Calculated properties

According to DD-PBE0 on r2SCAN geometries, an additional cobalt atom in the amorphous GeSe matrix (average of the lowest-energy sites of the cells) (remark: not checked against measurements; a learned potential made the glass; an electronic state is unsure) has a (0/-) charge transition level above the VBM of 0.86 eV. At the DD-RSH-CAM level, a silicon atom occupying a lead lattice site in rock-salt lead selenide (space group #225) (remark: spin-orbit coupling matters here, and is left out; this method missed its lab check) shows a (2+/0) charge transition level above the VBM of 0.35 eV and a (2+/0) charge transition level below the CBM of 0.18 eV.